Formula, System, Method, Remark, "Mo 3d5/2 BE (vs. EF, one-point calibration to experiment) [eV]", Mo 3d5/2 core-level shift with respect to the substrate line [eV]
0.5 ML O(3-fold hollow)/Mo(110)-(2×1), "Mo atom (bonded to O and 4 Cl, and to O of the surface) of intact adsorbed MoOCl4, coverage 0.89 per nm²", RPBE ΔSCF on r2SCAN+rVV10 geometries, "its lab check passed, but had no case like this; partly dissociated, with a bond stretched by over 18%; at best metastable, as a reacted form is lower; about the mean of a spin-split line; less sure for a transition metal in a compound", 228.79, 0.90